Calculated properties

reduced-density amorphous InGaZnO4 (ρ = 4.75 g cm⁻³), Zn atom (bonded to 4 O; 2.88 Å from the defect) at an O vacancy (charge +2; the missing O was bonded to 1 In, 1 Ga and 1 Zn; nearest metals In at 2.3 Å, Zn at 2.4 Å, Ga at 2.7 Å, Zn at 2.9 Å and Zn at 3.5 Å); HSE06 on r2SCAN geometries (remark: such values missed their lab check; a learned potential made the glass; includes a lasting rearrangement of the glass; the sign means little, as η is near 1); quadrupole coupling C_Q of ⁶⁷Zn -24.1 MHz